Simulation summary

DFT-LDA predicts that the (11-20) facet of rhombohedral Al₄NP₃ in R3m (5.5 Å thin film) (remark: doubtful: it includes the strain energy of another functional's geometry) has a surface formation energy of 0.93 J/m2. DFT-LDA predicts that the (001) facet of tetragonal GaCoGe in P4/nmm (10.9 Å thin film) has a surface formation energy of 1.59 J/m2. GGA-PBEsol gives the (11-20) facet of hexagonal GaPtSr in P-6m2 (8.6 Å thin film) a surface formation energy of 0.93 J/m2. r²SCAN+SOC gives the (100) facet of tetragonal Ti₃WC₄ in I4/mmm (10.7 Å thin film) (remark: doubtful: it includes the strain energy of another functional's geometry) a surface formation energy of 1.60 J/m2. GGA-PBEsol predicts that the (10-11) surface of Ir3Zn2 in R-3m (9.4 Å film) has a surface formation energy of 2.50 J/m2. MEAM (force field) predicts that the (10-11) facet of rhombohedral Co₇Ti₆ in R-3m (12.1 Å thin film) has a surface formation energy of 2.78 J/m2. PET-OMat-S (machine-learned potential) predicts that the (11-20) facet of rhombohedral Ni₃Pt₃Fe in R3m (6.6 Å thin film) has a surface formation energy of 2.19 J/m2. HSE predicts that the (101) surface of Hf4CuP in P4/mcc (6.0 Å film) (remark: doubtful: it includes the strain energy of another functional's geometry) has a surface formation energy of 1.94 J/m2. DFT-LDA predicts that the (010) surface of Rb2PdO2 in Immm (9.2 Å film) (remark: doubtful: it includes the strain energy of another functional's geometry) has a surface formation energy of 1.00 J/m2. r²SCAN gives the (001) facet of monoclinic Sn₂Au in C2/c (6.4 Å thin film) a surface formation energy of 0.56 J/m2. SevenNet-l3i5 (machine-learned potential) predicts that the (010) facet of orthorhombic NiLa₃Si₃ in Imm2 (8.7 Å thin film) has a surface formation energy of 0.99 J/m2. PET-OMat-S (machine-learned potential) gives the (11-20) facet of rhombohedral AgIr₃Sc₄ in R-3m (4.6 Å thin film) a surface formation energy of 1.32 J/m2. r²SCAN+rVV10 predicts that the (110) facet of tetragonal CuPtCo in P4mm (7.6 Å thin film) (remark: doubtful: it includes the strain energy of another functional's geometry) has a surface formation energy of 2.34 J/m2. HSE gives the (010) facet of orthorhombic Mo₆W₃V₂Nb in Cmmm (9.4 Å thin film) (remark: doubtful: it includes the strain energy of another functional's geometry) a surface formation energy of 3.88 J/m2. DFT-LDA gives the (100) facet of tetragonal Al₂Ga₃As₅ in I-4m2 (8.0 Å thin film) (remark: doubtful: it includes the strain energy of another functional's geometry) a surface formation energy of 0.86 J/m2. HSE12s gives the (010) surface of Y5HfN6 in C2/m (5.1 Å film) (remark: doubtful: it includes the strain energy of another functional's geometry) a surface formation energy of 2.54 J/m2.